Calculated properties

CaPd2In (Fm-3m) by r²SCAN, for the best-conducting or the mean polarisation => lowest plasmon energy for the electric field along the most conductive direction or averaged over directions 11.69 eV
K1 Mo6 S8 (R-3), wavelength: 555, thickness: 200 by r²SCAN, for the best-conducting or the mean polarisation (remark: above a zero of ε1 at 0.68 eV that is too damped to count) => lowest plasmon energy for the electric field along the most conductive direction or averaged over directions 20.31 eV